DFT results

Crystal; Space group; Theory; Magnetic moment [μB per atom]
Ca2SiO4; R-3; r²SCAN; 0.0
KTi2CO2; P63/mmc; r²SCAN; 0.0
NaIr₂Si₂; P4/mbm; r²SCAN; 0.0
La3ThW6O24; P1; HSE; 0.0